DFT results

Crystal  Space group  System  Method  Remark  Result
RbSnBi  P63mc, hexagonal  -  DFT-HSE06  -  calculated gap between filled and empty levels 0.176 eV
GST124 (GeSb2Te4)  Pbam, orthorhombic  -  SOGGA  -  calculated gap between filled and empty levels 0.000 eV
In6GaNAs6  Cm, monoclinic  neutral As vacancy (site 3 of 6), 42-atom cell  DFT-HSE06  -  calculated gap between filled and empty levels 0.000 eV
Hf2Sn2S7Se  Pm, monoclinic  neutral S vacancy (site 7 of 7), 24-atom cell  DFT-r2SCAN  -  calculated gap between filled and empty levels 0.000 eV
In3Ga2AlN6  R3, rhombohedral  O substituting for N (site 1 of 4), 8.33% O  BEEF-vdW  -  calculated gap between filled and empty levels 0.000 eV
In5AlAs6  Pm, monoclinic  neutral As-on-In antisite (site 3 of 5), 24-atom cell  DFT-r2SCAN  -  calculated gap between filled and empty levels 0.000 eV
W3Se2Te4  P-6m2, hexagonal  I substituting for Se, 1 in 8  DFT-HSE06  -  calculated gap between filled and empty levels 0.000 eV
Sb4Te3  R-3m, rhombohedral  Mn substituting for Sb (site 4 of 4), 12.5% Mn  PBE0  doubtful: the moment doesn't fit the electron count, so bands are partly filled on this k-mesh  calculated gap between filled and empty levels 0.000 eV; net spin moment of the cell 4.125 μB; largest spin moment on one atom 4.384 μB
AgCu2SbS4  I-42m, tetragonal  neutral Ag vacancy, 32-atom cell  DFT-HSE06  -  calculated gap between filled and empty levels 0.000 eV
Ga7P6Sb  R3m, rhombohedral  neutral P vacancy (site 4 of 6), 42-atom cell  DFT-r2SCAN  -  calculated gap between filled and empty levels 0.000 eV
hexagonal yttrium oxide  P-3m1, trigonal  Mn substituting for Y, 1 in 12  DFT-HSE06  -  calculated gap between filled and empty levels 2.524 eV; net spin moment of the cell 4 μB; largest spin moment on one atom 3.727 μB
Sc3AlN4  Pmmn, orthorhombic  Ti substituting for Sc (site 1 of 3), 16.7% Ti  DFT-PBEsol  -  calculated gap between filled and empty levels 0.000 eV